DFT results

At the r²SCAN level, a Zn atom (bonded to 3 O; to 4 O without the defect; 3.58 Å from the defect) at an O vacancy holding one H (charge -1; as H on metal; the missing O was bonded to 2 In and 1 Zn; nearest metals In at 1.9 Å, In at 2.0 Å, In at 2.6 Å, Ga at 3.2 Å and Ga at 3.3 Å) in amorphous InGaZnO4 (cooled at 270 K/ps) (remark: such values missed their lab check; a learned potential made the glass; metals trap two of the electrons, and in HSE06 such forms are almost never as stable as charge +1; includes a lasting rearrangement of the glass) shows a ⁶⁷Zn quadrupole coupling constant (C_Q) of 49.9 MHz and an EFG asymmetry parameter η of 0.63.